First-principles data

crystal, system, method, remark, result
amorphous InGaZnO4 (cooled at 270 K/ps), "O atom (bonded to 1 In, 1 Ga and 1 Zn at 1.80 to 2.13 Å), defect-free, quenched sample 2", r2SCAN meta-GGA, such values missed their lab check; a learned potential made the glass, C_Q(¹⁷O) 5.51 MHz; EFG asymmetry parameter η 0.58
amorphous In-Ga-Zn-O (In:Ga:Zn = 5:1:3), "O atom (bonded to 3 In and 1 Zn; 2.70 Å from the defect) at interstitial H (charge -1; as H on metal; nearest metals Zn at 1.7 Å, Zn at 1.8 Å, Zn at 1.9 Å, In at 3.3 Å and In at 3.3 Å)", HSE06 on r2SCAN geometries, such values missed their lab check; a learned potential made the glass; usually not the lowest form at this charge, C_Q(¹⁷O) 2.32 MHz
glassy Ga2O3, "O atom (bonded to 3 Ga; 2.55 Å from the defect) at an O vacancy (charge +2; the missing O was bonded to 4 Ga; nearest metals Ga at 1.9 Å, Ga at 2.1 Å, Ga at 2.4 Å, Ga at 2.6 Å and Ga at 3.1 Å)", HSE06 on r2SCAN geometries, such values missed their lab check; a learned potential made the glass, C_Q(¹⁷O) 6.62 MHz
amorphous In-Ga-Zn-O (In:Ga:Zn = 10:1:1), "O atom (bonded to 4 In at 2.07 to 2.33 Å) (the lower in coupling of 2 such), quenched sample no. 3, free of defects", LAK on r2SCAN geometries, such values missed their lab check; a learned potential made the glass, C_Q(¹⁷O) -2.96 MHz
amorphous In-Ga-Zn-O (In:Ga:Zn = 2:3:1), "O atom (bonded to 2 Ga and 2 Zn at 1.88 to 2.12 Å), quenched sample no. 1, free of defects", LAK on r2SCAN geometries, such values missed their lab check; a learned potential made the glass, C_Q(¹⁷O) -2.93 MHz
amorphous In-Ga-Zn oxide (In:Ga:Zn = 4:2:3), "O atom (bonded to 1 Ga and 3 Zn; 3.46 Å from the defect) at an O vacancy (charge +2; the missing O was bonded to 1 In, 1 Ga and 1 Zn; nearest metals Zn at 2.0 Å, Ga at 2.5 Å, In at 2.5 Å, Zn at 3.2 Å and Ga at 3.6 Å)", LAK on r2SCAN geometries, "such values missed their lab check; a learned potential made the glass; the sign means little, as η is near 1", C_Q(¹⁷O) 3.01 MHz
amorphous In-Ga-Zn-O (In:Ga:Zn = 1:2:1), "O atom (bonded to 3 In and 1 Zn; 3.06 Å from the defect) at interstitial H (charge +1; as a hydroxyl; nearest metals Ga at 2.4 Å, In at 2.6 Å, In at 2.7 Å, In at 2.9 Å and In at 3.0 Å)", LAK on r2SCAN geometries, such values missed their lab check; a learned potential made the glass, C_Q(¹⁷O) -2.93 MHz
amorphous In-Ga-Zn-O (In:Ga:Zn = 2:2:1), "O atom (bonded to 1 Ga and 2 Zn; 1.62 Å from the defect) at interstitial H (charge -1; as a hydroxyl; nearest metals Ga at 2.4 Å, Zn at 2.6 Å, Zn at 2.6 Å, In at 2.8 Å and Ga at 2.9 Å)", r2SCAN meta-GGA, "such values missed their lab check; a learned potential made the glass; it may ionize in a larger cell; metals trap two of the electrons, and in HSE06 such forms are almost never as stable as charge +1", C_Q(¹⁷O) -3.66 MHz; EFG asymmetry parameter η 0.50